First-principles data

Crystal	Symmetry	System	Method	Result
Ba2SnS4 (110)	P21/c, No. 14	terminated by Ba over S	r2SCAN+rVV10	surface energy 0.41 J/m²
TaSiAs (101)	P4/nmm, No. 129	terminated by As over Si	r2SCAN meta-GGA	work function 5.03 eV
GdAl0.5Sc0.5O3	Pnma	random alloy	HSE06 hybrid DFT	computed band gap 6.34 eV
RbB5O6(OH)4·2H2O	Aea2	(100) surface, ending in H over O, O (out of O2H), OH (out of O2H), B, B and O, from the bulk band edges	HSE06 hybrid DFT	ionization potential 8.54 eV